Al3BaCu6Sr2 (space group C2/m) / r2SCAN meta-GGA / average distance from Ba to its 14 nearest neighbors: 3.498 Å / average distance from Sr to its 14 nearest neighbors: 3.485 Å
O8Pb2SiSn (space group C2/m) / GGA-PBEsol / ΔE_f: -1.50 eV atom⁻¹
CMoNbSn (space group P-3m1) / r2SCAN meta-GGA / density: 8.674 g/cm3 / mean nearest-neighbour distance: 2.351 Å / cell length a: 3.217 Å / lattice parameter c: 13.65 Å / average of the 3 shortest interatomic distances from the Mo site: 2.144 Å
Ge3S2Se4 (space group P3m1) / rVV10 / volume: 22.7 Å³ per atom
AuCuDy2 (space group Fm-3m) / PET-OMat-S (machine-learned potential) / ΔE_f: -0.56 eV atom⁻¹
COTi2 (space group I41/amd) / HISS / volume: 9.8 Å³ per atom
AuCsKP (space group P21/m), at 1 GPa / r2SCAN meta-GGA (remark: without LO-TO splitting) / ω_max(Γ): 316 1/cm
Hf2Si (space group I4/mcm), +1% uniaxial strain along [110] / r2SCAN meta-GGA / density of states N(E) averaged over approximately E_F ± 0.2 eV: 0.337 states/eV per atom / strain energy per atom: 1.364 meV per atom / uniaxial stress σ (positive in tension): 2.372 GPa
Al2As5Ga2In (space group Cm), -1.2% biaxial strain in the (010) plane / r2SCAN meta-GGA / volume: 23.4 Å³ per atom
NiRu3Y2 (space group R-3m) / HSE06 hybrid DFT / theoretical bandgap energy: 0.00 eV
AlCoMnTa (space group F-43m), at 4.5 GPa / r2SCAN meta-GGA / lowest q = 0 optical phonon frequency ν_opt (minus sign if imaginary): 222.1 1/cm / lattice thermal conductivity (κ_xx + κ_yy + κ_zz)/3 at room temperature: 29.60 W/(m·K) / average κ_L at room temperature (isotopically pure): 29.60 W/(m·K)
CdS3SeZn3 (space group R3m) / Stillinger-Weber (force field) / Hill-averaged shear modulus G_H: 37.03 GPa / VRH-averaged elastic modulus E: 96.60 GPa / elastic stiffness coefficient c11: 134.5 GPa / elastic stiffness coefficient c12: 58.08 GPa / elastic stiffness coefficient c13: 53.48 GPa / elastic stiffness coefficient c33: 141.1 GPa
Se2Ti (space group P63mc), +0.8% biaxial strain in the (0001) plane / HSE06+D3(BJ) / density of states N(E) averaged over approximately E_F ± 0.2 eV: 0.174 states/eV per atom / strain energy per atom: 0.944 meV per atom / average of the two in-plane principal stresses (tension taken as positive): 1.005 GPa
NbZn (space group P21/m) / r2SCAN meta-GGA / density: 8.233 g/cm3 / mean nearest-neighbour distance: 2.718 Å / cell length a: 2.834 Å / unit cell dimension b: 4.514 Å / lattice parameter c: 5.005 Å / conventional-cell β: 94.18 degrees
Fe5Mn (space group F-43m), at 5 GPa / r2SCAN meta-GGA / net spin moment: 2.55 Bohr magnetons per atom
HfTi3Si2C6 (space group P3m1), -0.75% biaxial strain in the (0001) plane / GGA-PBEsol (remark: doubtful) / one-third of the trace of the high-frequency dielectric tensor: 17.53 / mean long-wavelength refractive index: 4.187
Al5BiP3Sb (space group R3m) / PET-OMat-S (machine-learned potential) / lowest q = 0 optical phonon frequency ν_opt (minus sign if imaginary): 33.18 1/cm
LaSe8Y3 (space group Cm) / PET-OMAD-S+D3(BJ) (machine-learned potential) / Debye temperature Θ_D from the average sound velocity: 199.2 K
AuInNi2 (space group P4/mmm) / GGA-PBEsol / compression modulus: 171 GPa
P2Ta (space group C2/m) / GGA-PBEsol / volume: 15.6 Å³ per atom
Al2As3In4Sb3 (space group P3m1) / PET-OMat-S (machine-learned potential) / volume: 30.8 Å³ per atom
HfPtSSe3 (space group P3m1), at 1.5 GPa / r²SCAN+D3(BJ) / (V − V_0)/V_0: -4.063 %
SnSiO4 (space group C2221) / GGA-PBEsol (remark: doubtful) / hole conductivity effective mass (directional harmonic mean): 3.866 mₑ
ClI2 (space group P1) / r²SCAN+D3(BJ) / volume: 39.7 Å³ per atom